Simulation summary

Formula & Space group & System & Theory & Average DOS within approximately ±0.4 eV of the Fermi level [states/eV per atom] & Spin polarization near EF [%] & net magnetic moment of the simulation cell (spin only) [μ_B] & Maximum local spin moment [μ_B] \\
\hline
NbIrNi4 & F-43m & neutral Ir-on-Nb antisite, 24-atom cell & r2SCAN meta-GGA & 0.874 & -30.07 & 9.349 & 0.648 \\